DFT results

Task: estimate the DFT-r2SCAN result for the point defect Sᵢ in Ti in No. 194 (under 1 bar each of H2S and H2, if no compound forms) (remark: not checked against measurements; beyond the dilute limit, so only a formal value).
Answer: log10 of the solubility in S atoms per host atom (100 °C) 22.5, log10 of the solubility in S atoms per host atom (400 °C) 11.2 and log10 of the solubility in S atoms per host atom (800 °C) 6.1